With DFT (r2SCAN), we obtain for CaO4Ru (space group #141) (at 300 K) a lattice thermal conductivity along the a axis within a single 100 nm grain of 2.0 W/m-K, a lattice contribution to the thermal conductivity along b within one grain of size 100 nm of 2.0 W/m-K and a c-axis lattice thermal conductivity of a single 100 nm grain of 2.9 W/m-K.
Calculations on Al11InO17 (space group #194) (at 600 K) with DFT (r2SCAN) yield a lattice thermal conductivity along the a axis within a single 100 nm grain of 4.3 W/m-K, a lattice contribution to the thermal conductivity along b within one grain of size 100 nm of 4.3 W/m-K and a c-axis lattice thermal conductivity of a single 100 nm grain of 2.0 W/m-K.
Calculations on AuBi2GdO6 (space group #10) (at 600 K) with DFT (r2SCAN) yield a lattice thermal conductivity along the a axis within a single 100 nm grain of 2.0 W/m-K, a lattice contribution to the thermal conductivity along b within one grain of size 100 nm of 2.5 W/m-K and a c-axis lattice thermal conductivity of a single 100 nm grain of 2.3 W/m-K.
With DFT (r2SCAN), we obtain for AsLaP4 (space group #11) (at 600 K) a lattice thermal conductivity along the a axis within a single 100 nm grain of 1.0 W/m-K, a lattice contribution to the thermal conductivity along b within one grain of size 100 nm of 2.0 W/m-K and a c-axis lattice thermal conductivity of a single 100 nm grain of 1.6 W/m-K.